Calculated properties

[Hf(H$_2$P$_2$O$_7$)(OH)$_2$(H$_2$O)$_4$] (solvent: water) (capped trigonal prismatic, singlet, ligand bound by 1 phosphoryl O, protonated at phosphoryl O ×2; ligand, in any protonation state: pyrophosphate) was studied in B3LYP-D4/C-PCM with 12 explicit outer waters, where its mean length of the Hf–O bonds to the ligand's phosphoryl donors equals 2.149 Å, its average hafnium–hydroxide bond distance equals 2.059 Å, its ⟨r(Hf–OH2)⟩ equals 2.249 Å, its number of hydrogen bonds donated to outer-sphere water molecules equals 6 and its number of H-bonds accepted from outer-shell waters equals 6.